Simulation summary

HSE06 hybrid DFT run on cubic CdBe₃₁Te₃₂ (P-43m, no. 215) finished: computed bandgap = 2.66 eV